PBEsol run on Ca2LiO6Ru (I4/m, tetragonal), +1.6% uniaxial deformation along [110], cell otherwise fixed finished: density of states within about 0.2 eV of the Fermi level = 0.453 states/eV per atom, spin polarisation near the Fermi level = 43.24 %, largest spin moment on one atom = 0.391 μB, energy relative to the unstrained cell = 1.371 meV/atom, uniaxial stress, positive in tension = 2.450 GPa